Computed values

Calculations on FrAg$_3$S$_2$ (P$\bar{3}$m1) with DFT (r2SCAN) yield a median optical transition energy of 5.172 eV.

With TASK, we obtain for a neutral germanium-on-tin antisite defect (Ge$_{\mathrm{Sn}}$) in HfSn$_2$GeO$_8$ (Immm) (24-atom simulation cell) a median optical transition energy of 11.02 eV.

With r²SCAN0, we obtain for CaAg$_2$SiS$_4$ (I222) a median optical transition energy of 7.870 eV.

Calculations on CoAsP (P2$_1$/c) with TPSS yield a median optical transition energy of 2.808 eV.

With CAM-B3LYP, we obtain for CsHg$_2$TlSe$_4$ (I222) a median optical transition energy of 7.978 eV.

With DFT (PBEsol), we obtain for LaYLu2O6 (Pmn21) a median optical transition energy of 8.218 eV, an E$_{mix}$ (ref. LaLuO$_3$ and YLuO$_3$, both Pnma) of 3.744 meV/atom and a directionally averaged hole effective mass (harmonic mean) of 1.123 m0.

With hybrid DFT (HSE06), we obtain for ordered Si$_{0.75}$Ge$_{0.25}$O$_2$ (P$\bar{4}$) a median optical transition energy of 15.01 eV and an E$_{mix}$ (ref. SiO$_2$ and GeO$_2$, both I$\bar{4}$2d) of 9.466 meV/atom.

Calculations on HgZn4SSe4 (F222) with mBJ yield a median optical transition energy of 6.342 eV.

With hybrid DFT (HSE06), we obtain for ordered Al$_{1.5}$Ga$_{0.5}$GeO$_5$ (Pnn2) a median optical transition energy of 13.52 eV.

Calculations on IrRh$_3$P$_8$ (P1) with LC-ωPBE yield a median optical transition energy of 8.998 eV.

With DFT (PBEsol), we obtain for L-Mg$_2$NF a median optical transition energy of 7.683 eV.

Calculations on YGa$_2$ScN$_4$ (Pmm2) with hybrid DFT (HSE06) yield a median optical transition energy of 7.317 eV.

With DFT (PBEsol), we obtain for In$_6$TeO$_{12}$ (R$\bar{3}$) a median optical transition energy of 7.775 eV.

Calculations on NaHS (Pmc2$_1$) with G0W0+BSE yield a median optical transition energy of 8.190 eV.

With mBEEF, we obtain for BaTeS$_3$ (Pnma) a median optical transition energy of 4.820 eV.

With hybrid DFT (HSE06), we obtain for Zn$_2$YIn$_3$Ge$_2$N$_8$ (C2) a median optical transition energy of 7.250 eV.